First-principles data

We ran RPBE on WC (P-6m2) (WC-type structure, under a constant hydrostatic pressure of 8 GPa, in tension along [0001], other stresses relaxed, stress and strain counted from the hydrostatic state) (remark: not checked against measurements; in r2SCAN an instability sets in before the peak) and found that its ideal tensile strength σ_ideal at the first Cauchy stress maximum is 108.2 GPa and its engineering tensile strain at peak stress is 27.5 %.
When the niobium-nitrogen pair (Nb_Hf–N_O) in m-HfO2 (charge -1, spin 1/2, on the O site with 4 Hf at a mean 2.20 Å, about C1 symmetry, nucleus: O with 3 Hf at 2.13 to 2.25 Å and 1 Nb at 2.17 Å, 2.17 Å from the atom with the most spin) is calculated with DFT-HSE06 (remark: the sign means little, as η is near 1), the eQV_zz/h at the ¹⁷O nucleus is -1.29 MHz and the ηQ is 0.90.
When interstitial tungsten (W_i) in zinc-blende AsGa (F-43m, no. 216) (charge +3, spin 3/2, about Td symmetry, nucleus: Ga with 4 As at 2.44 to 2.47 Å, 6.23 Å from the atom with the most spin, mean of 12 alike) is calculated with DFT-HSE06, the spin density integrated over the atom's Voronoi cell is 0.001 electrons and the net p-electron spin within the atom's projector augmented-wave sphere is 0.001 electrons.
When the band of the symmetric Mo-C stretch of CH3 bonded to three Mo (mixed with the rock of CH3 bonded to three Mo; one mode per cell) at the reacting site after the step GaMe3 → GaMe2* + Me* on bare Mo(110) (1.1 nm² cell) is calculated with rev-vdW-DF2 (remark: not checked against measurements; the product may have lower forms), the per-cell infrared absorption intensity for light polarized normal to the surface is 0.0 km/mol.
When the acid dissociation [Sn(C5H7O2)(H2O)2]⁺ ⇌ [Sn(C5H7O2)(OH)(H2O)] + H⁺ in water (ligand, in any protonation state: acetylacetonate) is calculated with PBE0-D3(BJ)/SMD//B3LYP-D4 with 12 explicit outer waters (remark: the same calculation in ωB97M-V/SMD missed its lab check; the method's mean absolute error on like measurements is 2.2 log units), the pKa value at 25 °C is 2.1.
When a surface Si atom (bonded to 3 N, and to O of the adsorbate; 0.3 Å below the adsorbate-free surface's top heavy atom; Si-N 1.70 to 1.78 Å, Si-adsorbate O 1.71 Å) beside intact adsorbed hexafluoroacetylacetone (enol) on bare (0001) β-Si3N4 (adsorbed at an areal density of 0.67/nm²) is calculated with r2SCAN ΔSCF on r2SCAN+rVV10 geometries (remark: its lab check passed, but had no case like this; the surface is metastable, as it has a lower form; at best metastable, as a reacted form is lower), the Si 2p3/2 BE (vs. E_vac of the adsorbate-free surface, one-point calibration to experiment) is 107.97 eV, the Si 2p3/2 core-level shift with respect to the substrate line is 1.16 eV, the Si 2p3/2 initial-state shift vs. the substrate line is 1.05 eV and the relaxation contribution to the Si 2p3/2 chemical shift with respect to the substrate peak is 0.11 eV.
When osmium hopping between interstitial positions in MoSi2 (I4/mmm, no. 139) is calculated with PBEsol on r2SCAN geometries (remark: not checked against measurements), the barrier to migration parallel to the (001) plane is 2.11 eV and the migration energy for three-dimensional diffusion is 2.58 eV.
We ran r2SCAN on r2SCAN+rVV10 geometries on substitutionally doped 2H-MoTe2 (P63/mmc, V on Mo, site fraction 12.5%, N_V = 1.6×10²¹ cm⁻³) (non-SOC calculation, bulk layered phase, ordered array of charge-neutral dopants, undoped lattice constants from r2SCAN+rVV10) (remark: not checked against measurements) and found that its V d-band center (majority spin, in the conduction band) relative to the valence band maximum is 1.06 eV, its lower edge of the majority-spin V d band in the conduction band relative to the VBM is 0.64 eV, its top of the spin-majority V d-derived band in the CB, measured from the VBM is 2.03 eV, its filling of the majority-spin V d level in the conduction band is 0.0 % and its PDOS weight on V of the majority-spin V-d conduction-band level is 36 %.